{"formula": "α-silver gallium oxide", "sg": "R-3m, No. 166", "xc": "HSE06", "calculated largest energy gap near the Fermi level [eV]": 2.054, "calculated HOMO-LUMO gap [eV]": 2.054, "observed": "band gap = 2.38 eV (α, delafossite)"}
{"formula": "GeO8S2", "sg": "C2/m, No. 12", "xc": "HSE06+D3(BJ)", "calculated largest energy gap near the Fermi level [eV]": 5.852, "calculated HOMO-LUMO gap [eV]": 5.852}
{"formula": "InAl7As7Sb", "sg": "Cm", "case": "P substituting for As (site 1 of 7), 1 in 21", "xc": "r2SCAN0", "calculated largest energy gap near the Fermi level [eV]": 2.749, "calculated HOMO-LUMO gap [eV]": 2.749}
{"formula": "InGa2Al3As6", "sg": "R3", "case": "Se substituting for As (site 2 of 4), 1 in 24", "xc": "HSE06", "calculated largest energy gap near the Fermi level [eV]": 1.554, "calculated HOMO-LUMO gap [eV]": 0.000}
{"formula": "O12Pb3SrTi4", "sg": "Amm2, No. 38", "case": "neutral lead vacancy (site 1 of 3), simulation box of 40 atoms", "xc": "r²SCAN", "calculated largest energy gap near the Fermi level [eV]": 1.165, "calculated HOMO-LUMO gap [eV]": 0.983}
{"formula": "Ge2LuO8Ta", "sg": "I-4, No. 82", "case": "substitutional nitrogen impurity at the oxygen site (site 2 of 2), 1-in-16 replacement", "xc": "HSE06", "calculated largest energy gap near the Fermi level [eV]": 2.855, "calculated HOMO-LUMO gap [eV]": 2.855, "net μ_spin per cell [Bohr magnetons]": 1, "highest spin moment of any atom [Bohr magnetons]": 0.649}
{"formula": "AgO7P2Sc", "sg": "C2, No. 5", "case": "substitutional arsenic impurity at the phosphorus site, 1-in-6 replacement", "xc": "TASK", "calculated largest energy gap near the Fermi level [eV]": 3.847, "calculated HOMO-LUMO gap [eV]": 3.847}
{"formula": "CaIPSr", "sg": "R3m, No. 160", "case": "substitutional yttrium impurity at the calcium site, 1-in-7 replacement", "xc": "r²SCAN", "calculated largest energy gap near the Fermi level [eV]": 1.831, "calculated HOMO-LUMO gap [eV]": 0.000}